Crystal  Symmetry  System  lab value  Theory  Remark  Result
SnGe2S3  P3m1  (11-20) surface, 5.8 Å film  -  LAK  -  calculated direct band gap 0.699 eV
trigonal Mo4SeTe7  P3m1  point defect H_i^{×}, pure-element reservoirs, 36-atom supercell  -  SevenNet-l3i5 (machine-learned potential)  doubtful: it includes the strain energy of another functional's geometry  energy of formation 1.03 eV
TiMoSi2  Imm2  (100) surface, 4.6 Å film  -  DFT-PBEsol  -  workfunction 3.97 eV
orthorhombic In2Li2N8Nb3Ta  C222  -  -  DFT-PBEsol  -  mean Nb–neighbor distance (6 nearest neighbors) 2.200 Å
Ta2Nb2SeS3Te4  -  sheet  -  PET-OMAD-S (machine-learned potential)  -  ΔEf -0.73 eV per atom
monoclinic Al3NiPtRu  C2/m  -  -  SCAN  doubtful: it includes the strain energy of another functional's geometry  ΔEf -1.01 eV per atom
CaC2-type LuC2  I4/mmm  (100) surface, 5.3 Å film  -  DFT-PBEsol  -  workfunction 3.53 eV
α-LiAlO2  R-3m  (11-20) surface, 5.6 Å film  -  PET-OMAD-S (machine-learned potential)  -  surface energy σ 2.10 J/m²
beta-MoSi2  P6_222  point defect Li_i^{×}, 27-atom supercell, Si-rich conditions  -  PET-MAD-S 1.6 (machine-learned potential)  -  energy of formation 4.46 eV
alpha-Sn(311) surface  -  film thickness: 12.0 Å, termination: H  -  DFT-PBE  -  valence band maximum below the vacuum level 4.77 eV
rhombohedral PbS2Sn  R-3m  point defect Se_S, substitution level 1/14  -  DFT-PBEsol  -  calculated electronic gap between occupied and empty levels 0.084 eV
Al3B5N8  Cm  Ge substituting for Al (site 1 of 3), 1 in 6  -  DFT-PBE  doubtful: it includes the strain energy of another functional's geometry  substitution energy 4.55 eV
C54 TiGe2  Fddd  (100) surface, 6.2 Å film  bulk TiGe2 (Fddd): band gap = 0 eV (metallic, no gap)  DFT-PBEsol  -  calculated band gap 0.00 eV
hexagonal HfScSi(10-10) surface  P6_3/mmc  12.1 Å thin film  -  DFT-PBE  doubtful: it includes the strain energy of another functional's geometry  surface energy σ 1.55 J/m²
tetragonal AlLi  I4_1/amd  point defect Ga_Li, 1-in-16 doping, with -0.75% equibiaxial strain parallel to (001)  -  rev-vdW-DF2  doubtful: it includes the strain energy of another functional's geometry  substitution energy 0.80 eV
VPt2Si3  Pmc21  neutral V-on-Si antisite (9-fold site), 24-atom cell, from the pure elements  -  PET-OMat-S (machine-learned potential)  -  energy of formation 1.14 eV